Simulation summary

the reaction RhO(Cp)* → RhO* + (Cp)* on Rh(100) / r2SCAN+rVV10//rev-vdW-DF2 (remark: the same calculation in rev-vdW-DF2 missed its lab check; a bond is so stretched that an adsorbate may be little more than its pieces) / activation energy from the adsorbed reactant 0.59 eV
reaction CH<sub>2</sub>NH<sub>2</sub>* → CH<sub>2</sub>* + NH<sub>2</sub>* on Al-terminated D0₂₃-ZrAl<sub>3</sub>(110) / r2SCAN+rVV10//rev-vdW-DF2 (remark: the same calculation in rev-vdW-DF2 missed its lab check) / activation energy from the adsorbed reactant 1.75 eV